Computed values

compound  symmetry  system  method  remark  result
amorphous Zr$_{2}$Al$_{2}$O$_{7}$ network  -  reaction Zr-O + H2O → Zr-OH + H-O of one molecule with one Zr-O bond, averaged over 3 representative bonds  r2SCAN on r2SCAN+rVV10 geometries  the same calculation in r2SCAN+rVV10 missed its lab check on reaction energies; a learned potential made the glass; the search is unsure in glasses with a metal; many such bonds gave no path; at some sites the attacked bond doesn't fully break  overall reaction energy from the free gas molecule and guest-free glass to the product (negative if downhill) 1.71 eV
hydrogen interstitial close to the amorphous SiO$_{2}$/amorphous InGaZnO$_{4}$ interface  -  d = 1.9 Å from interface 2 into a-InGaZnO$_{4}$, bonding: 1 O (q = +1), 1 Zn (q = -1)  HISS  one site in one model; one charge is only metastable; the glass itself may hold the carrier; the same calculation in HSE06 missed its lab check  defect level (+1/-1) above E$_{V}$ of a-InGaZnO$_{4}$ 3.93 eV
amorphous form of Ga$_{2}$O$_{3}$  -  O atom (bonded to 3 Ga; 3.37 Å from the defect) at interstitial H (charge +1; as a hydroxyl; nearest metals Ga at 2.4 Å, Ga at 2.5 Å, Ga at 2.6 Å, Ga at 2.7 Å and Ga at 3.2 Å)  r2SCAN meta-GGA  such values missed their lab check; a learned potential made the glass  ¹⁷O QCC (C_Q) 5.72 MHz; quadrupole asymmetry parameter η 0.46
tetragonal niobium monoarsenide  I4$_{1}$md  unsupported (001) film with a thickness of 1.18 nm, made, 8 atomic layers thick, inequivalent surfaces, Nb-terminated top covered by an ordered hydrogen overlayer at 8.3 atoms nm⁻²  PBEsol on rescaled r2SCAN geometries  functionals differ widely on its moments  maximum atomic magnetic moment 0.00 μB
Mo monomer on Ta(110) with a quarter of the first-layer atoms replaced by Bi  -  -  r2SCAN+rVV10  the adatom is metastable, as it's lower once it enters or rearranges the surface; the adatom is partly embedded, or the surface buckles under it; the added element's arrangement is assumed  energy change for site exchange with a surface atom -2.769 eV
zinc-blende GeSi  F-43m  Ru on Ge's site, ordered model, neutral, 1e20 defects/cm³  HSE06 (partly with r2SCAN force constants) + T-matrix and Boltzmann transport  the same calculation in r2SCAN missed its lab check; from a small supercell, whose images affect the defect strongly; the real, disordered material conducts heat much less well  average mass-only phonon-defect scattering rate at 0.5 THz 0.0015 ns⁻¹; average mass-only phonon-defect scattering rate at 1 THz 0.027 ns⁻¹; average mass-only phonon-defect scattering rate at 1.5 THz 0.17 ns⁻¹; average mass-only phonon-defect scattering rate at 2 THz 0.91 ns⁻¹; average mass-only phonon-defect scattering rate at 3 THz 14 ns⁻¹; average mass-only phonon-defect scattering rate at 4 THz 9.3 ns⁻¹
overlayer of NO on Si-terminated Mo$_{5}$Si$_{3}$(110)  -  periodic surface cell of 1.01 square nanometres  optB88-vdW//rev-vdW-DF2  not checked against measurements; at best metastable in rev-vdW-DF2; lies above a mixture of thinner and denser layers in rev-vdW-DF2  mean energy of adsorption per adsorbed species at 8.0 nm⁻² (more negative = stronger binding, zero = unbound) -1.97 eV
MoOCl$_{4}$ + H$_{2}$ → MoH(OH)Cl$_{4}$ (addition, gas phase)  -  -  ωB97M-V//ωB97X-D3(BJ)  not checked against measurements  ΔH‡ (298 K, singlet path, vs. separated reactants) 214.3 kJ mol⁻¹
InCl$_{3}$···SiH$_{3}$N(CH$_{3}$)$_{2}$ reactant complex on the gas-phase ligand-exchange pathway to In(N(CH$_{3}$)$_{2}$)Cl$_{2}$ + SiH$_{3}$Cl  -  2S+1 = 1  r2SCAN-D4//ωB97X-D3(BJ)  not checked against measurements  relative enthalpy at 298 K (vs. separated reactants) -119.8 kJ mol⁻¹
N on O's site in amorphous In-Ga-Zn oxide (In:Ga:Zn = 1:4:1)  -  at an O site originally bonded to Ga at 1.82 Å, Zn at 1.96 Å, In at 2.08 Å  HSE06 hybrid DFT  a learned potential made the glass; not checked against measurements, and a related check on crystals missed; a single hole may be bound too weakly; one site in one model  (0/1+) donor level below the conduction band 1.47 eV; (1-/0) acceptor level below the conduction band 0.53 eV; (0/1+) donor level above the valence band 1.29 eV; (1-/0) acceptor level above the valence band 2.23 eV
amorphous In-Ga-Zn oxide (In:Ga:Zn = 2:1:2)  -  O atom (bonded to 2 In and 1 Ga at 1.82 to 2.13 Å), defect-free, quenched sample 4  HSE06 on r2SCAN geometries  such values missed their lab check; a learned potential made the glass  ¹⁷O QCC (C_Q) 5.28 MHz
Cu  Fm-3m  O-O pair (interstitial O), 108-site supercell, 4.30 Å apart, sharing no host neighbours, each O beside 6 Cu  PBEsol on rescaled r2SCAN geometries  not checked against measurements  binding energy E$_{b}$ (positive values indicate an attractive interaction) 0.027 eV
H-elimination step cyclo[CCCCHCH(O)CH]* → cyclo[CCCCCH(O)CH]* + H* on an Mo(110) slab  -  -  harmonic transition-state theory on optB88-vdW//rev-vdW-DF2  the same calculation in rev-vdW-DF2 missed its lab check on barriers  log10 of the forward rate constant in s⁻¹ at 200 °C 5.4; log10 of the forward rate constant in s⁻¹ at 300 °C 6.7; log10 of the forward rate constant in s⁻¹ at 400 °C 7.7; log10 of the reverse rate constant in s⁻¹ at 300 °C, per site at unit coverages 4.7
gas-phase reaction WO2F2 → WO2F + F  -  -  a collision-limit estimate on PBE0-D3(BJ) with Lindemann falloff  not checked against measurements  log10(k$_{max}$ / s⁻¹) at 300 °C in 100 Pa N$_{2}$, with k$_{max}$ an upper bound on the rate constant -35.1
gas-phase reaction Mo(NtBu)2(OEt)2 → Mo(NtBu)2(OEt) + OEt  -  -  PBE0-D3(BJ)  not checked against measurements  bond dissociation enthalpy, ΔH_298 369.0 kJ mol⁻¹; reaction entropy change at 298 K, 1 bar 219 J/(mol K)
the reaction Ti(N(CH3)2)* → Ti(CH3NCH2)* + H* on Al-terminated γ-TiAl(110)  -  -  rev-vdW-DF2  this method missed its lab check; the barrier may be too low, as DFT didn't follow the whole path  E$_{TS}$ − E$_{IS}$, with the adsorbed reactant as initial state 0.54 eV
stepped Si(001)-(2×1) with rebonded SB steps, H-terminated except at the reaction site  -  reaction SiH2I2(g) → SiH2I* + I* (dissociative adsorption) at two neighbouring rebonded atoms at a step's foot (bare Si and bare Si), 4.73 nm² simulation cell  transition-state theory on r2SCAN+rVV10  this method missed its lab check on barriers  lg(r/s⁻¹) per free surface site, gas → TS, 1 Torr, 400 °C 3.7; lg(r/s⁻¹) per free surface site, gas → TS, 1 Torr, 600 °C 3.0; lg(r/s⁻¹) per free surface site, gas → TS, 1 Torr, 800 °C 2.7; lg(r/s⁻¹) per free surface site, gas → TS, 1 Torr, 1000 °C 2.5; base-10 logarithm of the rate constant (s⁻¹) at 400 °C, with the adsorbed state as the initial state 11.6; base-10 logarithm of the rate constant (s⁻¹) at 600 °C, with the adsorbed state as the initial state 11.8
gas-phase reaction GaF3(PH3) → GaF3 + PH3  -  -  a collision-limit estimate on r2SCAN-D4//PBE0-D3(BJ)  not checked against measurements  log10 of an upper bound on the high-pressure rate constant in s⁻¹ at 200 °C 6.9; log10 of an upper bound on the high-pressure rate constant in s⁻¹ at 300 °C 8.6; log10 of an upper bound on the high-pressure rate constant in s⁻¹ at 400 °C 9.9
tetragonal yttrium dicarbide  -  cell and coordinates from the r²SCAN meta-GGA  DFT (PBEsol)  -  ⟨v$_{F}$⟩ 10.1 ×10⁵ m/s
non-crystalline In–Ga–Zn oxide with [In]:[Ga]:[Zn] = 1:3:6  -  Zn atom (bonded to 3 O; to 4 O without the defect; 2.01 Å from the defect) at an O vacancy (charge 0; the missing O was bonded to 1 Ga and 3 Zn; nearest metals Zn at 1.4 Å, Zn at 1.6 Å, Zn at 2.0 Å, Ga at 2.5 Å and Zn at 2.9 Å)  HSE06 on r2SCAN geometries  such values missed their lab check; a learned potential made the glass  ⁶⁷Zn quadrupolar coupling constant C_Q -11.0 MHz
gas-phase oxidative-addition pathway from MoBr$_{4}$ + NH$_{3}$ to MoH(NH$_{2}$)Br$_{4}$  -  -  ωB97M-V//ωB97X-D3(BJ)  this method missed its lab check on activation energies  ΔH‡ (298 K, singlet path, vs. separated reactants) 174.0 kJ mol⁻¹
gas-phase reaction Rh(thd)(CO)2 → Rh(CO)2 + thd  -  thd: 2,2,6,6-tetramethyl-3,5-heptanedionato  PBE0-D3(BJ)  not checked against measurements  bond dissociation enthalpy, ΔH_298 406.2 kJ mol⁻¹; reaction entropy change at 298 K, 1 bar 242 J/(mol K)
gas-phase dissociative electron attachment e⁻ + Ga(CH2tBu)Cl2 → GaCl2 + CH2tBu⁻  -  -  ωB97M-V//ωB97X-D3(BJ)  not checked against measurements  thermochemical threshold at 0 K 3.04 eV
amorphous InGaZnO$_{4}$ generated with a cooling rate of 3 K/ps  -  Zn atom (bonded to 4 O; 1.87 Å from the defect) at an O vacancy (charge 0; the missing O was bonded to 1 Ga and 2 Zn; nearest metals Ga at 1.4 Å, Zn at 1.8 Å, Zn at 1.9 Å, Ga at 2.9 Å and Ga at 3.0 Å)  LAK on r2SCAN geometries  such values missed their lab check; a learned potential made the glass  ⁶⁷Zn quadrupolar coupling constant C_Q -12.4 MHz